Calculated properties

Crystal	System	Functional	Remark	Result
OH-terminated amorphous HfO$_2$ (6.7 OH nm⁻²)	reaction O-H* + HfCp2Cl2 → O-Hf(C5H5)Cl2* + CpH (HfCp2Cl2 = dichlorobis(cyclopentadienyl)hafnium) at a full inhibitor layer of (dimethylamino)trimethylsilane (bound by SiMe3(NMe2) + H* → SiC3H9* + C2H7N; 2.5 per nm²), 1.19 nm² slab cell, gas phase at 10 Pa	transition-state theory on rev-vdW-DF2//r2SCAN+rVV10	not checked against measurements; from a constrained structure, not a true saddle; one patch of a glass that a learned potential made; with estimated vibrations	log10 of the rate constant of the reaction from the adsorbed state in s⁻¹ (250 °C) -16.0
Pca2₁ HfO$_2$ with 6.25% Sc on cation sites, compensated by vacancies on 1.56% of O sites	at zero stress, one Hf$_{30}$Sc$_2$O$_{63}$ SQS realization, spatially uniform switching, roles of polar and spacer layers exchanged	GGA-PBEsol	not checked against measurements	energy of the reversed state relative to the start, with the dopants left in place 13.3 meV per formula unit; spontaneous polarization (half the charge switched along c) 50.6 μC/cm²
anatase TiO$_2$ supercell of 8 formula units with 1 La substituting for Ti and 1 Cl for O	energetically most favorable arrangement found, no external stress, Cm space group, axes of the anatase parent cell with a ≤ b	r2SCAN+rVV10	not checked against measurements; the anatase cell is partly reconstructed; its symmetry isn't settled; includes local shifts around the defects	mean polar displacement of Ti along a 0.000 Å; mean polar displacement of Ti along b 0.125 Å; mean polar displacement of Ti along c 0.081 Å; ionic polarization from formal charges 24.5 μC/cm²
SiH3SiH2 adsorbed on Sc/Si-terminated ScSi(010) (axes c < a < b)	-	optB88-vdW//rev-vdW-DF2	the same calculation in rev-vdW-DF2 missed its lab check	formation energy (against SiH4(g) and H2(g)) -1.72 eV
gaseous BHCl	name: chlorohydridoboron	B2GP-PLYP-D3(BJ)//ωB97X-D3(BJ)	-	adiabatic ionization energy 7.53 eV
reduced-density amorphous InGaZnO$_4$ (ρ = 5.24 g cm⁻³)	O atom (bonded to 1 In, 1 Ga and 1 Zn; 2.90 Å from the defect) at an O vacancy holding one H (charge +1; as H on metal; the missing O was bonded to 2 In, 1 Ga and 1 Zn; nearest metals Ga at 1.8 Å, Zn at 2.0 Å, In at 2.5 Å, In at 3.1 Å and In at 3.7 Å)	r²SCAN	such values missed their lab check; a learned potential made the glass	quadrupole coupling C_Q of ¹⁷O 5.23 MHz; field-gradient asymmetry η 0.36
amorphous GeS2	reaction S-S + HF → S-F + H-S of one molecule with one S-S bond, at one 2.02 Å bond picked for a low product and as typical, with the attacked S bonded to 1 S and 1 Ge, and the leaving S to 1 S and 1 Ge at an angle of 105° to the bond	r2SCAN on r2SCAN+rVV10 geometries	not checked against measurements; a learned potential made the glass	energy of the molecule beside the bond before it reacts (relative to the free gas and the empty glass) -0.24 eV
(101)-oriented α-cristobalite SiO$_2$ with a single-silanol surface concentration of 4.9 × 10¹⁴ cm⁻²	O atom (in C6H18N3O3Sn; bonded to H and O; donating an H bond to O) of the adsorbed product of the step O-Sn(NMe2)3* + O3 → O-Sn(NMe2)2(NMeCH2-OOOH)* (earlier: Sn(NMe2)4 binds at O-H and loses NMe2 as HNMe2), θ = 0.61 nm⁻²	r2SCAN ΔSCF on r2SCAN+rVV10 geometries	its lab check passed, but had no case like this; the product may have lower forms	initial-state part of the O 1s shift (relative to the substrate's own line) 1.58 eV